Calculated properties

r2SCAN+U run on Bi5Fe2O12 (space group C2/m, #12) (remark: the magnetic order is undecided) finished: total magnetic moment per atom = 0.47 μ_B/atom
r2SCAN run on TlAc3O6 (space group Cmc21), (110) surface finished: valence band maximum below the vacuum level = 4.82 eV
PBE0 run on Zr3GeO8 (space group I-42m, #121) finished: calculated smallest direct band-gap energy Eg,dir = 6.74 eV, calculated band gap with SOC = 6.53 eV, mass density = 6.03 g/cm3, ΔE vs. competing phases = 5 meV/atom
r2SCAN run on Zr5Al2C3 (space group R-3m, #166) finished: mass density = 5.48 g/cm3, ΔE vs. competing phases = 30 meV/atom, cohesive energy (E_coh) = 6.66 eV atom⁻¹, density of states at the Fermi level = 0.26 per eV per atom
r2SCAN+U run on KMn3O6 (space group C2/c) (remark: the magnetic order is undecided) finished: largest atomic magnetic moment = 3.34 Bohr magnetons, saturation magnetization = 0.82 T, energy change from FM to the most stable non-FM ordering = 0.0 meV per magnetic atom
r2SCAN+U run on CuWO3F2 (space group P21/m, #11) finished: total magnetic moment per atom = 0.00 μ_B/atom
r2SCAN run on Sc2Cu17 (space group R-3m, #166) finished: absolute ratio of negative- to positive-Grüneisen mode contributions to thermal expansion at room temperature, calculated with r²SCAN = 0.00 %, orientationally averaged coefficient of linear thermal expansion αL at room temperature from fully quasiharmonic r²SCAN calculations = 15.9 10⁻⁶/K
phonons alone in r2SCAN, at 300 K run on Ag5InSn (space group P21/m) finished: electron mean free path at room temperature = 12.6 nm